At the DFT-r2SCAN level, Hf2ZrInB [P4/mmm] shows a reflectance at a wavelength of 450 nm of 58 %, a reflectance at a wavelength of 550 nm of 47 %, a reflectance at a wavelength of 633 nm of 48 % and a reflectance at a wavelength of 650 nm of 48 %.
According to DFT-r2SCAN, YSc2Mg8 [C2/m] has a reflectance at a wavelength of 450 nm of 62 %, a reflectance at a wavelength of 550 nm of 66 %, a reflectance at a wavelength of 633 nm of 66 % and a reflectance at a wavelength of 650 nm of 66 %.
According to DFT-r2SCAN, Au4Bi [Imma] has a reflectance at a wavelength of 450 nm of 61 %, a reflectance at a wavelength of 550 nm of 63 %, a reflectance at a wavelength of 633 nm of 65 % and a reflectance at a wavelength of 650 nm of 65 %.
According to DFT-r2SCAN, ordered CaCu2Ge0.5Si1.5 [P-4m2] has a reflectance at a wavelength of 450 nm of 34 %, a reflectance at a wavelength of 550 nm of 53 %, a reflectance at a wavelength of 633 nm of 66 % and a reflectance at a wavelength of 650 nm of 67 %.
At the DFT-r2SCAN level, La2Pd5Ag [I4/mmm] shows a reflectance at a wavelength of 450 nm of 48 %, a reflectance at a wavelength of 550 nm of 52 %, a reflectance at a wavelength of 633 nm of 50 % and a reflectance at a wavelength of 650 nm of 49 %.
According to DFT-r2SCAN, CaLa2Pd4Ga2 [C2/m] has a reflectance at a wavelength of 450 nm of 43 %, a reflectance at a wavelength of 550 nm of 51 %, a reflectance at a wavelength of 633 nm of 57 % and a reflectance at a wavelength of 650 nm of 59 %.
According to DFT-r2SCAN, Sc2CoIn [P4/mmm] has a reflectance at a wavelength of 450 nm of 50 %, a reflectance at a wavelength of 550 nm of 45 %, a reflectance at a wavelength of 633 nm of 44 % and a reflectance at a wavelength of 650 nm of 44 %.
According to DFT-r2SCAN, Ag4Zn8Ge [Pmm2] has a reflectance at a wavelength of 450 nm of 70 %, a reflectance at a wavelength of 550 nm of 76 %, a reflectance at a wavelength of 633 nm of 76 % and a reflectance at a wavelength of 650 nm of 76 %.
According to DFT-r2SCAN, Y2GeP [Cmcm] has a reflectance at a wavelength of 450 nm of 42 %, a reflectance at a wavelength of 550 nm of 36 %, a reflectance at a wavelength of 633 nm of 37 % and a reflectance at a wavelength of 650 nm of 38 %.
At the r2SCAN+rVV10 level, NbNi2TeSe [Pnma] shows a reflectance at a wavelength of 450 nm of 47 %, a reflectance at a wavelength of 550 nm of 45 %, a reflectance at a wavelength of 633 nm of 48 % and a reflectance at a wavelength of 650 nm of 49 %.
At the r2SCAN+rVV10 level, RuI2Br [Amm2] shows a reflectance at a wavelength of 450 nm of 31 %, a reflectance at a wavelength of 550 nm of 33 %, a reflectance at a wavelength of 633 nm of 29 % and a reflectance at a wavelength of 650 nm of 30 %.
According to DFT-r2SCAN, La2IrZnIn [P21/m] has a reflectance at a wavelength of 450 nm of 50 %, a reflectance at a wavelength of 550 nm of 54 %, a reflectance at a wavelength of 633 nm of 54 % and a reflectance at a wavelength of 650 nm of 54 %.
According to DFT-r2SCAN, CaSc2Cu9 [R-3m] has a reflectance at a wavelength of 450 nm of 51 %, a reflectance at a wavelength of 550 nm of 63 %, a reflectance at a wavelength of 633 nm of 68 % and a reflectance at a wavelength of 650 nm of 69 %.
According to DFT-r2SCAN, CaLaSi4 [I-4m2] has a reflectance at a wavelength of 450 nm of 47 %, a reflectance at a wavelength of 550 nm of 51 %, a reflectance at a wavelength of 633 nm of 53 % and a reflectance at a wavelength of 650 nm of 53 %.
According to DFT-r2SCAN, SrRh2As2 [I4/mmm] has a reflectance at a wavelength of 450 nm of 39 %, a reflectance at a wavelength of 550 nm of 42 %, a reflectance at a wavelength of 633 nm of 46 % and a reflectance at a wavelength of 650 nm of 46 %.
At the DFT-r2SCAN level, Sc4Pd2Pt3 [C2/m] shows a reflectance at a wavelength of 450 nm of 37 %, a reflectance at a wavelength of 550 nm of 42 %, a reflectance at a wavelength of 633 nm of 47 % and a reflectance at a wavelength of 650 nm of 49 %.
According to DFT-r2SCAN, Co6Ge2P [P-62m] has a reflectance at a wavelength of 450 nm of 49 %, a reflectance at a wavelength of 550 nm of 53 %, a reflectance at a wavelength of 633 nm of 58 % and a reflectance at a wavelength of 650 nm of 58 %.
At the DFT-r2SCAN level, Dy2NiAs2 [P63/mmc] shows a reflectance at a wavelength of 450 nm of 37 %, a reflectance at a wavelength of 550 nm of 41 %, a reflectance at a wavelength of 633 nm of 42 % and a reflectance at a wavelength of 650 nm of 41 %.
According to DFT-r2SCAN, CaYCu2Ga4 [Amm2] has a reflectance at a wavelength of 450 nm of 53 %, a reflectance at a wavelength of 550 nm of 58 %, a reflectance at a wavelength of 633 nm of 60 % and a reflectance at a wavelength of 650 nm of 60 %.
According to DFT-r2SCAN, YPt2Zn5 [Immm] has a reflectance at a wavelength of 450 nm of 61 %, a reflectance at a wavelength of 550 nm of 67 %, a reflectance at a wavelength of 633 nm of 73 % and a reflectance at a wavelength of 650 nm of 74 %.
At the DFT-r2SCAN level, MoNiIr2 [Pmmn] shows a reflectance at a wavelength of 450 nm of 67 %, a reflectance at a wavelength of 550 nm of 63 %, a reflectance at a wavelength of 633 nm of 62 % and a reflectance at a wavelength of 650 nm of 62 %.
At the DFT-r2SCAN level, SrCaPt2 [P-6m2] shows a reflectance at a wavelength of 450 nm of 35 %, a reflectance at a wavelength of 550 nm of 27 %, a reflectance at a wavelength of 633 nm of 37 % and a reflectance at a wavelength of 650 nm of 40 %.
At the DFT-r2SCAN level, Sc4MgPdAl2 [R-3m] shows a reflectance at a wavelength of 450 nm of 50 %, a reflectance at a wavelength of 550 nm of 53 %, a reflectance at a wavelength of 633 nm of 55 % and a reflectance at a wavelength of 650 nm of 55 %.
At the DFT-r2SCAN level, Nb5Pd4Si4 [I4/m] shows a reflectance at a wavelength of 450 nm of 49 %, a reflectance at a wavelength of 550 nm of 51 %, a reflectance at a wavelength of 633 nm of 54 % and a reflectance at a wavelength of 650 nm of 55 %.
At the DFT-r2SCAN level, ZnInGa5 [P4/mmm] shows a reflectance at a wavelength of 450 nm of 89 %, a reflectance at a wavelength of 550 nm of 89 %, a reflectance at a wavelength of 633 nm of 88 % and a reflectance at a wavelength of 650 nm of 88 %.
According to DFT-r2SCAN, Ca2Pt3InGe4 [P-4m2] has a reflectance at a wavelength of 450 nm of 42 %, a reflectance at a wavelength of 550 nm of 46 %, a reflectance at a wavelength of 633 nm of 50 % and a reflectance at a wavelength of 650 nm of 52 %.
According to DFT-r2SCAN, Ag4Sb3S8 [R-3m] has a reflectance at a wavelength of 450 nm of 35 %, a reflectance at a wavelength of 550 nm of 30 %, a reflectance at a wavelength of 633 nm of 29 % and a reflectance at a wavelength of 650 nm of 28 %.
At the DFT-r2SCAN level, CaRh2Zn2 [P4/mbm] shows a reflectance at a wavelength of 450 nm of 46 %, a reflectance at a wavelength of 550 nm of 47 %, a reflectance at a wavelength of 633 nm of 52 % and a reflectance at a wavelength of 650 nm of 53 %.
At the DFT-r2SCAN level, AuBe12 [I4/mmm] shows a reflectance at a wavelength of 450 nm of 48 %, a reflectance at a wavelength of 550 nm of 43 %, a reflectance at a wavelength of 633 nm of 45 % and a reflectance at a wavelength of 650 nm of 46 %.
According to DFT-r2SCAN, ZrAuSn2 [P4/mmm] has a reflectance at a wavelength of 450 nm of 58 %, a reflectance at a wavelength of 550 nm of 61 %, a reflectance at a wavelength of 633 nm of 58 % and a reflectance at a wavelength of 650 nm of 59 %.
At the DFT-r2SCAN level, Sr6CaSn3N2 [Cmmm] shows a reflectance at a wavelength of 450 nm of 38 %, a reflectance at a wavelength of 550 nm of 39 %, a reflectance at a wavelength of 633 nm of 36 % and a reflectance at a wavelength of 650 nm of 36 %.
According to DFT-r2SCAN, V4Mo3Pd [P4/mmm] has a reflectance at a wavelength of 450 nm of 60 %, a reflectance at a wavelength of 550 nm of 63 %, a reflectance at a wavelength of 633 nm of 66 % and a reflectance at a wavelength of 650 nm of 68 %.